DFT results

- HfPtGa6 (space group R-3m): SevenNet-l3i5 (machine-learned potential) (remark: doubtful: it relaxed to a cell whose proportions differ from the given one's by over 8%) isotropic shear modulus μ (Hill approximation) 15.70 GPa, aggregate Young's modulus Y (VRH) 44.31 GPa, C11 158.3 GPa, C12 85.08 GPa, C13 59.53 GPa, C33 83.77 GPa
- C2 Pb1 Sn1 Ti4 (space group P2/m): PET-MAD-S 1.6 (machine-learned potential) isotropic shear modulus μ (Hill approximation) 74.06 GPa, aggregate Young's modulus Y (VRH) 183.2 GPa, highest zone-center phonon frequency of the computed cell 596.5 cm^-1, ΔE_mix vs. R-3m Ti2CSn and R-3m Ti2CPb 3.377 meV per atom, Poisson's ratio (Voigt–Reuss–Hill average) 0.237, polycrystalline longitudinal elastic wave velocity vl 5.437 km/s
- Ge2 Pt1 Ru1 Zr2 (space group Pmc2_1): PET-OMat-S (machine-learned potential) isotropic shear modulus μ (Hill approximation) 72.79 GPa, aggregate Young's modulus Y (VRH) 190.2 GPa, highest zone-center phonon frequency of the computed cell 261.9 cm^-1, ΔE_mix vs. Pnma ZrRuGe and Pnma ZrPtGe 4.961 meV per atom, Poisson's ratio (Voigt–Reuss–Hill average) 0.306, polycrystalline longitudinal elastic wave velocity vl 5.095 km/s
- BaAg2Ga3 (space group P6/mmm): PET-MAD-S 1.6 (machine-learned potential) isotropic shear modulus μ (Hill approximation) 26.04 GPa, aggregate Young's modulus Y (VRH) 68.00 GPa, C11 87.27 GPa, C12 38.92 GPa, C13 40.81 GPa, C33 113.5 GPa